Computed values

At the HSE06@PBE level, zinc-blende CdTe [F-43m] (at 1 GPa) shows a theoretical band gap of 1.52 eV. In experiments on CdTe (sphalerite, F-43m) at ambient pressure, the band gap is 1.5 eV (at Γ).

According to DFT (PBE), Sr2ZrPbO6 [Fm-3m] (on the lattice of Ba2ZrPbO6) has a theoretical band gap of 2.37 eV.

According to GW (G0W0 from PBE), TaVO5 (tantalum vanadium oxide) [Pm, #6] has a theoretical band gap of 2.03 eV.

According to HSE06@PBE, Cs2RbBr3 (cesium rubidium bromide) [I4/mmm, #139] has a theoretical band gap of 5.30 eV.

At the HSE06@PBE level, α-germanium monosulfide shows a theoretical band gap of 1.66 eV. Experimentally, it has a band gap of 1.65 eV (orthorhombic, direct).

At the DFT (PBE) level, ordered Ge0.125Si0.875 [R3m, #160] shows a theoretical band gap of 0.53 eV.

According to SCAN, ordered Ge0.5Sn0.5O2 [P63, #173] has a theoretical band gap of 3.00 eV.

According to DFT (r2SCAN), a sheet of W2SeTe3 has a theoretical band gap of 1.38 eV.

At the r2SCAN+D3(BJ) level, Sb2Se3 [C2/m] shows a theoretical band gap of 0.81 eV. Experimentally, Sb2Se3 (orthorhombic, Pnma) has a band gap of 1.2 eV (0 K, approximate).

According to DFT (PBE), Cs2YAgCl6 (cesium yttrium silver chloride) [Fm-3m, #225] has a theoretical band gap of 3.86 eV.

According to DFT (PBE), inverse spinel MgGa2O4 [Imma] (+2.25% uniaxial strain along [001], other dimensions held) has a theoretical band gap of 2.46 eV.

At the PBE+D2 level, InAlPAs [P3m1, #156] shows a theoretical band gap of 0.61 eV.

According to DFT (r2SCAN), ordered NiGe0.25Si0.75 [Pm, #6] (+1.12% [001]/[100] shear strain) has a theoretical band gap of 0.00 eV.

According to DFT-LDA, NbMoSe4 (niobium molybdenum selenide) [P-6m2, #187] ((0001)-plane biaxial strain: +1.5%) has a theoretical band gap of 0.00 eV.

According to TPSS, nickel monoxide (NiO) [Fm-3m, #225] ((001)-plane biaxial strain: -1.5%) (remark: not the ground state) has a theoretical band gap of 0.00 eV. Experiment gives unstrained NiO (Fm-3m) a band gap of 3.6 eV (direct).

According to PW91, zinc-blende hafnium mononitride (+2% biaxial strain in (110), no Poisson relaxation) has a theoretical band gap of 0.00 eV. In experiments on unstrained HfN (Fm-3m), the band gap is 0 eV (a metal, no gap).